Simulation summary

Task: estimate the r2SCAN+U+rVV10 result for NaMn2InCl6 [No. 15].
Answer: nearest neighbours (Mn–Cl) 2.41 Å, nearest neighbours (Na–Cl) 2.68 Å and nearest neighbours (In–Cl) 2.81 Å

Q: What does r2SCAN+rVV10 give for La6Ge3Se14 [No. 143]?
A: The electron mass (in the ab plane) is 2.7 m_e and the electron mass (along c) is 0.56 m_e.